Calculated properties

periclase (magnesium oxide), P-for-O substitution (P_{O}), in its lowest form at each charge by DD-r²SCAN (remark: the supercell may bias an open shell's anisotropy; not checked against measurements) → lowest principal value of the elastic dipole (positive if it expands the crystal) (charge 0) 17.5 eV, middle principal value of the elastic dipole (positive if it expands the crystal) (charge 0) 25.9 eV, highest principal value of the elastic dipole (positive if it expands the crystal) (charge 0) 25.9 eV
gaseous InH(OH2), name: aquahydridoindium by B2GP-PLYP-D3(BJ)//ωB97X-D3(BJ) (remark: not checked against measurements) → vertical ionization energy 7.61 eV, adiabatic ionization energy 7.18 eV, adiabatic electron affinity (the anion is in loosely held pieces) 0.40 eV, anion vertical detachment energy (the anion is in loosely held pieces) 0.63 eV
amorphous InGaZnO4, O atom (bonded to 2 Ga and 1 Zn; 2.79 Å from the defect) at an O vacancy holding one H (charge +1; as H on metal; the missing O was bonded to 3 In and 1 Ga; nearest metals In at 2.1 Å, In at 2.2 Å, Ga at 2.3 Å, In at 2.3 Å and Ga at 3.3 Å) by DFT (r2SCAN) (remark: such values missed their lab check; a learned potential made the glass) → quadrupole coupling C_Q of ¹⁷O 5.49 MHz, field-gradient asymmetry η 0.60
Mg atom dissolved interstitially in amorphous Si2N2O, mean over cells' lowest sites by DFT (r2SCAN) (remark: not checked against measurements; a learned potential made the glass; the guest binds to a flaw of the glass in some cells) → transition level above valence band (+2/0) 1.39 eV
an O vacancy with added 2 H near the interface of amorphous HfO2 on amorphous InGaZn4O7, 6.7 Å into the amorphous InGaZn4O7 from interface 1 by HISS (remark: one site in one model; shallow levels aren't counted; the passivant doesn't stay bonded at the defect; includes a wider rearrangement of the stack) → stable charge with the Fermi level at the VBM of amorphous InGaZn4O7 4 e, stable charge with the Fermi level at the CBM of amorphous InGaZn4O7 2 e
Si-N cleavage reaction in silicon nitride wet etching by aqueous HF2⁻ (model cluster Si(NH2)F2-NH2), 3 further explicit waters, etchant at 1 mol/L, associative path by ωB97M-V/C-PCM//B3LYP-D4 (remark: this method missed its lab check; the change with temperature is unreliable; ωB97M-V's Si-N barriers are far below those from measured etch rates) → log10 of the Eyring rate per bond in s⁻¹ (80 °C, 1 mol/L of etchant) 4.7
bare monoclinic ZrO2(-111), reaction Zr* + Htfac(g) → Zr(tfac)* + H* (on O) (tfac = trifluoroacetylacetonate) at a top Zr atom (originally bonded to 6 O), 1.33 nm² cell by r²SCAN+rVV10 (remark: not checked against measurements) → reaction energy of the ligand's uptake -2.80 eV
clean (001)-oriented C54 TiSi2 surface, F atom (bonded to C; F-C 1.35 Å; one of 3 alike) of intact adsorbed hexafluoroacetylacetone (enol), coverage 0.64 per nm² by r²SCAN ΔSCF on r²SCAN+rVV10 geometries (remark: not checked against measurements; the thin slab distorts; the surface is metastable, as it has a lower form) → core-level F 1s binding-energy shift (relative to F bonded to C in gaseous Hhfac, 1.32 Å from its heavy neighbour, after adding the adsorbate-free surface's work function) -2.50 eV, initial-state part of the F 1s shift (relative to F bonded to C in gaseous Hhfac, 1.32 Å from its heavy neighbour, after adding the adsorbate-free surface's work function) -0.66 eV, final-state (screening) part of the F 1s shift (relative to F bonded to C in gaseous Hhfac, 1.32 Å from its heavy neighbour, after adding the adsorbate-free surface's work function) -1.84 eV
bare NiAl(110), Cl atom (bonded to Al and 2 Ni of the surface) of adsorbed atomic Cl, coverage 1.08 per nm² by PBEsol ΔSCF on r²SCAN+rVV10 geometries (remark: not checked against measurements) → core-level Cl 2p3/2 binding-energy shift (relative to Cl bonded to H in gaseous HCl, after adding the adsorbate-free surface's work function) -3.64 eV
gaseous AcOtBu, name: tert-butyl acetate by ωB97X-D3(BJ) → zero-point energy 4.755 eV
reaction of HF with SiF3–OSi(OH)3 (model compound for SiO2) that cleaves the Si–O linkage in aqueous solution, 3 further explicit waters, etchant at 1 mol/L, associative path by r²SCAN-D4/SMD//B3LYP-D4 (remark: this method missed its lab check) → Gibbs energy barrier at 25 °C (largest rise from the reactants or any minimum reached first) 28.3 kJ/mol, log10 of the Eyring rate per bond in s⁻¹ (25 °C, 1 mol/L of etchant) 7.8
H at the asymmetric 52.2° grain boundary (3 -4 0)/(2 -11 10) (Σ75) in bcc Mo, lowest arrangement found, 5.37 solute atoms per nm² by LAK + Landauer transport (remark: the same calculation in r2SCAN missed its lab check on pure metals' clean boundaries; a lower structure may exist) → specific resistance added to the clean boundary's 0.079 fΩ m², specific resistance 1.08 fΩ m², mean electron reflection probability (incident from the (3 -4 0) grain) 55.4 %, mean electron reflection probability (incident from the (2 -11 10) grain) 54.7 %, Landauer conductance per area 0.5108 ×10¹⁵ S/m²
niobium nitride [P-6m2, #187], Cu-for-Nb substitution (Cu_{Nb}), rich limits set by the pure elements or spontaneous vacancies, ignoring other compounds by RPBE on r²SCAN geometries (remark: not checked against measurements) → solution energy (Nb-rich, Cu from bulk Cu) 3.73 eV, solution energy (N-rich, Cu from bulk Cu) 1.82 eV
non-crystalline In-Ga oxide of metal composition In:Ga = 3:1, O atom (bonded to 2 In and 1 Ga at 1.90 to 2.18 Å), defect-free, quenched sample 2 by HSE06 on r²SCAN geometries (remark: such values missed their lab check; a learned potential made the glass) → quadrupole coupling C_Q of ¹⁷O 4.60 MHz
La-Pt compound LaPt5 [P6/mmm, #191], r2SCAN structure by PBEsol + Boltzmann transport with a constant mean free path (remark: the same calculation in r2SCAN missed its lab check; so anisotropic that a polycrystal's value can lie far from the mean) → ordinary weak-field Hall coefficient at 295 K (negative if electron-like) (field along a) 0.227 ×10⁻¹⁰ m³/C, ordinary weak-field Hall coefficient at 295 K (negative if electron-like) (field along c) 2.98 ×10⁻¹⁰ m³/C, ordinary weak-field Hall coefficient at 295 K (negative if electron-like) (averaged over directions) 1.15 ×10⁻¹⁰ m³/C
a shorted capacitor of tetragonal (P4mm) BaTiO3 (001) between Al(001) electrodes, 16 cation planes thick, ending in TiO2 below and BaO above, fcc Al strained to fit the film, abrupt single-domain model, polarized toward the top interface, polarity named as it started by PBEsol on r²SCAN+rVV10 geometries (remark: the same calculation in HSE06 missed its lab check; the film lost most of its polarization as it relaxed; an electrode reconstructed; carriers spilled into the film in r2SCAN+rVV10, so barriers and fields reflect a pinned band edge, not the interface; rough, as the potential in the film isn't linear) → electron barrier (interface that the polarization points away from) -0.22 eV, electron barrier (interface that the polarization points toward) -0.61 eV, hole barrier (interface that the polarization points away from) 1.97 eV, hole barrier (interface that the polarization points toward) 2.35 eV
alpha-SnO [P4/nmm], interstitial Zn by r²SCAN+rVV10 with HSE06 band edges + a hydrogenic model with r²SCAN's band mass (remark: an unsure finite-size correction; a lower state may be missing; this method missed its lab check) → transition level above valence band (+2/+1) 0.23 eV, transition level below conduction band (+2/+1) 0.04 eV, transition level above valence band (+1/0) 0.26 eV, transition level below conduction band (+1/0) 0.01 eV
amorphous In-Ga oxide (In:Ga = 1:1), O atom (bonded to 1 In and 2 Ga; 2.96 Å from the defect) at an O vacancy holding two H (charge +2; as one H on metal and a hydroxyl; the missing O was bonded to 1 In and 2 Ga; nearest metals Ga at 1.6 Å, In at 2.1 Å, Ga at 2.7 Å, Ga at 3.0 Å and In at 3.2 Å) by HSE06 on r²SCAN geometries (remark: such values missed their lab check; a learned potential made the glass) → quadrupole coupling C_Q of ¹⁷O 3.46 MHz
tetragonal (P42/nmc) phase of HfO2 doped with Mg on 3.12% of cation sites, with 1.56% of the O sites vacant for charge compensation, clamped to the polar phase's (001) plane at 0% biaxial strain, in its own lowest orientation, one quasi-random Hf31MgO63 cell by DFT (r2SCAN) (remark: the same calculation in r2SCAN+rVV10 missed its lab check; the tetragonal cell is distorted, and is tetragonal only on average) → mean static permittivity (at fixed strain) 27.1, static permittivity normal to the film (at fixed strain, with its fourfold axis in the film's plane) 32.8, lowest principal static permittivity (at fixed strain) 19.8, middle principal static permittivity (at fixed strain) 27.2, highest principal static permittivity (at fixed strain) 34.3
aqueous-phase scission of the tin–oxygen bond in Sn(OH)3-OSn(OH)3 (a molecular model for SnO2) by the F⁻ ion, 1 further explicit water, etchant at 1 mol/L, a path on which the metal first binds the new group by ωB97M-V/SMD//B3LYP-D4 (remark: this method missed its lab check; includes the metal's uptake of water; the metal may hold too few waters; with so few waters the separated reactants lie too high, so the etchant seems too reactive; forms with a further bridge, which can be much lower, were left out) → electronic energy of the product complex relative to the separated reactants -109.1 kJ/mol
reaction Rh(CH2CHCHCH2)Cp(g) + 1/4 CH3OH(g) → Rh(s) + CpH(g) + CH2CHCHCH2(g) + 1/4 CO(g) by r²SCAN+rVV10//rev-vdW-DF2 (remark: this method missed its lab check, putting depositions too far uphill) → electronic reaction energy 0.44 eV, reaction free energy with each gas at 1 bar (200 °C) -0.49 eV, reaction free energy with each gas at 1 bar (300 °C) -0.67 eV, reaction free energy with each gas at 1 bar (400 °C) -0.85 eV
an isolated pair of neutral Mn and Hg atoms, lowest electronic state found, relative to the separate atoms by scalar-relativistic r²SCAN (remark: not checked against measurements) → interaction energy (2.2 Å apart) 1.275 eV, interaction energy (2.4 Å apart) 0.443 eV, interaction energy (2.6 Å apart) 0.076 eV, interaction energy (2.8 Å apart) -0.074 eV
yttrium gold silicide YAuSi [P6_3/mmc, #194], r2SCAN structure by DFT (PBEsol) → product ρλ of resistivity and mean free path (constant mean free path, along a) 21.2 ×10⁻¹⁶ Ω m², product ρλ of resistivity and mean free path (constant mean free path, along c) 15.4 ×10⁻¹⁶ Ω m², product ρλ of resistivity and mean free path (constant mean free path, from the conductivity's mean over directions) 18.8 ×10⁻¹⁶ Ω m²
CHCHC* dissociation into CHC* and CH* on the Al/Sc-terminated Al3Sc(111) surface by rev-vdW-DF2 (remark: this method missed its lab check; the saddle has no imaginary mode on a rigid slab) → activation barrier from the adsorbed reactant 1.40 eV
AlN(0001) slab in which three of every four top aluminum atoms carry NH2 and the fourth carries NH3, reaction N-H* + Ru(acac)2(CO)2 → N-Ru(acac)(CO)2* + Hacac (Ru(acac)2(CO)2 = bis(acetylacetonato)dicarbonylruthenium), 1.00 nm² cell, gas at 10 Pa by transition-state theory on rev-vdW-DF2//r²SCAN+rVV10 (remark: this method missed its lab check on sticking probabilities; a higher saddle may lie on the way; no saddle was found; the polar slab has an unscreened field) → log10 of the reaction probability per collision (250 °C) -12.9
In-doped monoclinic ZrO2 (P21/c) with In on 6.25% of cation sites and charge-compensating vacancies on 1.56% of O sites, clamped to the polar phase's (001) plane at 0% biaxial strain, in its own lowest orientation, one quasi-random Zr30In2O63 cell by r²SCAN+rVV10 → monoclinic angle 98.5 degrees, volume per cation site 34.93 Å³, mean in-plane stress (positive if tensile) -0.7 GPa
Ir on Ru's site in amorphous Ru70Ta30, mean over sites by DFT (r2SCAN) (remark: a learned potential made the glass) → Bader charge of Ir -0.91 e, Bader volume of Ir 17.3 Å³, magnetic moment of Ir 0.0 μB, distance from Ir to its nearest atom 2.53 Å
the gas-phase dissociation BH(OH)2 → B(OH)2 + H by r²SCAN-D4//ωB97X-D3(BJ) (remark: not checked against measurements) → bond dissociation energy at 0 K 4.29 eV
clean Si0.75Ge0.25(001)-2×1, band of the antisymmetric stretch of H bonded to two Si (one mode per cell) at the reacting site after the step Si2H6(g) → Si2H5* + H* (at the two atoms of one dimer (bare Si and bare Si)), 2.4 nm² cell by DFT (PBEsol) (remark: the product may have lower forms) → harmonic wavenumber 1718 cm-1
the reaction HCN* → CH* + N* on Ru(0001) precovered with 7.9 F per nm², 1.02 nm² cell by RPBE//rev-vdW-DF2 (remark: the layer rearranges into a higher form than its reference, and a lower one may exist; the barrier may be too low, as DFT didn't follow the whole path) → activation barrier from the adsorbed reactant 0.91 eV, reverse activation barrier from the separately adsorbed products 2.18 eV, energy of the transition state less that on the clean surface, both relative to the gas 1.22 eV
N vacancy near the SiO2/polar-GaN interfaces, 3.9 Å into the GaN from interface 1, the Ga face, (0001), of GaN against SiO2, at a site bonded to 4 Ga by HISS (remark: one site in one model; the same calculation in HSE06 missed its lab check) → effective correlation energy U (charge +1) 2.54 eV, effective correlation energy U (charge 0) -0.01 eV
amorphous Si3N4, surface groups: 4.3 NH2/nm² + 4.3 NH/nm², bis(tert-butylimido)bis(dimethylamido)molybdenum adsorbed on a full inhibitor layer of acetic acid (bound by AcOH + NH2* → C2H3O2* + NH3; 4.3 per nm²), less one molecule per cell,, 1.16 nm² cell, gas at 10 Pa by transition-state theory on optB88-vdW//r²SCAN+rVV10 (remark: not checked against measurements; one patch of a glass that a learned potential made; the slab has a lower form; with estimated vibrations) → log10 of the equilibrium fractional coverage by the intact molecule, ignoring reactions (250 °C) -4.5